DFT results

[optB88-vdW//rev-vdW-DF2] NH2N/Rh(100) (remark: the same calculation in rev-vdW-DF2 missed its lab check): formation energy referenced to gas-phase NH3 and H2 = 0.88 eV
[DFT (r2SCAN)] titanium nitride [Fm-3m], ordered Cl-for-N substitution (1 per 8 N sites), neutral Ti8N7Cl cell of symmetry Fm-3m, in tension along [100], other stresses relaxed: volume change at 1% tensile strain = 0.7 %, volume change at 2.5% tensile strain = 1.7 %, volume change at 5% tensile strain = 3.4 %, volume change at 7.5% tensile strain = 5.0 %, volume change at 10% tensile strain = 6.6 %, volume change at 12.5% tensile strain = 8.2 %